Calculated properties

ordered Ba$_2$Si$_{0.75}$Ge$_{0.25}$O$_4$ (#6) by GGA-PBEsol -> largest normal-mode wavenumber at the simulation cell's Brillouin-zone center 902.6 cm-1, energy of mixing ΔE$_{mix}$ (reference states: Ba$_2$SiO$_4$ and Ba$_2$GeO$_4$, both in space group Pnma) 1.975 meV/atom
Rb2CuAuO4 (Amm2) by r²SCAN -> largest normal-mode wavenumber at the simulation cell's Brillouin-zone center 643.9 cm-1, energy of mixing ΔE$_{mix}$ (reference states: RbCuO$_2$ and RbAuO$_2$, both in space group Cmcm) 12.08 meV/atom
MnSrCs$_2$I$_6$ (#225) by GGA-PBEsol -> largest normal-mode wavenumber at the simulation cell's Brillouin-zone center 138.2 cm-1, maximum local spin moment 4.462 μB, Hill-averaged Poisson ratio 0.318, polycrystalline longitudinal sound velocity 2.565 km/s, transverse wave speed c$_T$ in a polycrystalline solid 1.326 km/s, Debye temperature from elastic constants 125.9 K
Cd$_3$Te$_2$Se (#36) by r²SCAN -> largest normal-mode wavenumber at the simulation cell's Brillouin-zone center 176.6 cm-1, energy of mixing ΔE$_{mix}$ (reference states: CdSe and CdTe, both in space group P63mc) 5.747 meV/atom
AgMnInTe3 (P1), +3% biaxial strain in the (100) plane by PET-OMat-S (machine-learned potential) -> largest normal-mode wavenumber at the simulation cell's Brillouin-zone center 181.2 cm-1, strain energy E$_s$ 7.960 meV/atom, average in-plane normal stress (+ tensile, − compressive) 1.250 GPa
GaAlS$_2$Se (#8) by r²SCAN -> largest normal-mode wavenumber at the simulation cell's Brillouin-zone center 435.6 cm-1
BiBaK (#216) by r²SCAN -> largest normal-mode wavenumber at the simulation cell's Brillouin-zone center 110.2 cm-1
SnRbKCl$_6$ (#156) by HSE -> largest normal-mode wavenumber at the simulation cell's Brillouin-zone center 309.3 cm-1
BeRb$_3$KP$_2$ (#160) by r2SCAN+D3(BJ)-ATM -> largest normal-mode wavenumber at the simulation cell's Brillouin-zone center 873.5 cm-1, energy of mixing ΔE$_{mix}$ (reference states: Rb$_4$BeP$_2$ and K$_4$BeP$_2$, both in space group R-3m) 6.601 meV/atom
antiperovskite Fe$_4$N by GGA-PBEsol (remark: doubtful: the result may have an error that comes from the set-up or the analysis) -> largest normal-mode wavenumber at the simulation cell's Brillouin-zone center 703.4 cm-1
Hf3ZrTi2Au3Cu3 (Cmm2) by SevenNet-0 (machine-learned potential) -> largest normal-mode wavenumber at the simulation cell's Brillouin-zone center 204.2 cm-1, energy of mixing ΔE$_{mix}$ (reference states: HfTiAuCu and HfZrAuCu, both in space group P4mm) 6.394 meV/atom
ordered Sr$_{0.75}$Ca$_{0.25}$SbN (#8) by GGA-PBEsol -> largest normal-mode wavenumber at the simulation cell's Brillouin-zone center 639.0 cm-1, energy of mixing ΔE$_{mix}$ (reference states: CaSbN and SrSbN, both in space group P21/m) 8.978 meV/atom
Mg$_2$BaSb$_2$ (#164) by GGA-PBEsol -> largest normal-mode wavenumber at the simulation cell's Brillouin-zone center 239.8 cm-1
Cs2K2ZnBi2 (R-3m) by SevenNet-0 (machine-learned potential) -> largest normal-mode wavenumber at the simulation cell's Brillouin-zone center 214.7 cm-1
W$_3$Nb$_2$Al (#10) by PET-MAD-S 1.6 (machine-learned potential) -> largest normal-mode wavenumber at the simulation cell's Brillouin-zone center 328.5 cm-1
PbMg3TeSSe2 (Cm) by GGA-PBEsol -> largest normal-mode wavenumber at the simulation cell's Brillouin-zone center 321.6 cm-1
ordered Sr$_{0.5}$Ca$_{1.5}$PbSnO$_6$ (#1) by GGA-PBEsol -> largest normal-mode wavenumber at the simulation cell's Brillouin-zone center 636.5 cm-1, energy of mixing ΔE$_{mix}$ (reference states: Sr$_2$PbSnO$_6$ and Ca$_2$PbSnO$_6$, both in space group P21/c) 5.301 meV/atom
ZnCu$_2$ICl$_3$ (#8) by r²SCAN -> largest normal-mode wavenumber at the simulation cell's Brillouin-zone center 264.9 cm-1, energy of mixing ΔE$_{mix}$ (reference states: Cu$_2$ZnI$_4$ and Cu$_2$ZnCl$_4$, both in space group P-42m) 10.66 meV/atom
rutile HfO$_2$ (#136) by r²SCAN -> largest normal-mode wavenumber at the simulation cell's Brillouin-zone center 813.1 cm-1
ordered SbSeBr$_{0.75}$Cl$_{0.25}$ (#156) by HSE06+D3 -> largest normal-mode wavenumber at the simulation cell's Brillouin-zone center 222.2 cm-1, energy of mixing ΔE$_{mix}$ (reference states: SbSeCl and SbSeBr, both in space group P3m1) 0.556 meV/atom
Bi$_2$SbAsSe$_2$Te$_4$ (#6) by r2SCAN+D3(BJ) -> largest normal-mode wavenumber at the simulation cell's Brillouin-zone center 184.9 cm-1, energy of mixing ΔE$_{mix}$ (reference states: BiSbSeTe$_2$ and BiAsSeTe$_2$, both in space group P2/m) -0.545 meV/atom
ordered Mg$_{0.25}$Cd$_{0.75}$Se (#215) by LDA -> largest normal-mode wavenumber at the simulation cell's Brillouin-zone center 282.9 cm-1
SnHgAg$_2$S$_2$Te$_2$ (#5) by r²SCAN -> largest normal-mode wavenumber at the simulation cell's Brillouin-zone center 316.7 cm-1
Ag$_2$Te (#19) by SOGGA -> largest normal-mode wavenumber at the simulation cell's Brillouin-zone center 174.9 cm-1
VTaLa$_2$O$_8$ (#119) by GGA-PBEsol -> largest normal-mode wavenumber at the simulation cell's Brillouin-zone center 897.4 cm-1, energy of mixing ΔE$_{mix}$ (reference states: LaVO$_4$ and LaTaO$_4$, both in space group I41/amd) 3.124 meV/atom, G$_H$ 34.06 GPa, aggregate Young's modulus Y (VRH) 93.11 GPa, Hill-averaged Poisson ratio 0.367, polycrystalline longitudinal sound velocity 5.360 km/s
Al$_4$Cu$_4$MoV$_3$ (#107) by PET-MAD-S 1.6 (machine-learned potential) -> largest normal-mode wavenumber at the simulation cell's Brillouin-zone center 329.8 cm-1, energy of mixing ΔE$_{mix}$ (reference states: VCuAl and MoCuAl, both in space group P4/nmm) -5.339 meV/atom
rock-salt MgSe (Fm-3m) by r²SCAN -> largest normal-mode wavenumber at the simulation cell's Brillouin-zone center 328.4 cm-1
NaGeH3 (P21/m) by GGA-PBEsol (remark: doubtful: it relaxed to a cell whose proportions differ from the given one's by over 8%) -> largest normal-mode wavenumber at the simulation cell's Brillouin-zone center 1720 cm-1
Cs$_2$SbF$_5$ (#63) by r²SCAN -> largest normal-mode wavenumber at the simulation cell's Brillouin-zone center 530.0 cm-1
Bi$_2$ScSbSe$_2$Te$_4$ (#6) by HSE06+D3(BJ) -> largest normal-mode wavenumber at the simulation cell's Brillouin-zone center 239.4 cm-1, energy of mixing ΔE$_{mix}$ (reference states: ScSb$_3$Se$_2$Te$_4$ and ScBi$_3$Se$_2$Te$_4$, both in space group Pm) 2.565 meV/atom
ordered BaAs$_{2.25}$P$_{0.75}$ (#1) by HSE -> largest normal-mode wavenumber at the simulation cell's Brillouin-zone center 456.3 cm-1, energy of mixing ΔE$_{mix}$ (reference states: BaP$_3$ and BaAs$_3$, both in space group P21/c) 1.644 meV/atom
MoNb$_2$Ta$_4$ (#65) by HSE (remark: doubtful: differences from other cells or methods may come from unequal k-meshes, smearings or other settings) -> largest normal-mode wavenumber at the simulation cell's Brillouin-zone center 323.6 cm-1